DFT results

α-quartz SiO2 (space group P3221), +1.5% uniaxial strain along [1-100]
functional: PBEsol
mean lateral strain ε$_{lat}$: -0.138 %

corundum vanadium(III) oxide (space group #167), [0001] axis strained uniaxially by +1.2%
functional: PBEsol
mean lateral strain ε$_{lat}$: -0.458 %

Co$_2$MoVP$_4$ (space group #187), [0001] axis strained uniaxially by -1.5%
functional: LDA
mean lateral strain ε$_{lat}$: 0.526 %

CuAu-ordered GaAlN$_2$, [001] axis strained uniaxially by +1.5%
functional: PBE
mean lateral strain ε$_{lat}$: -0.500 %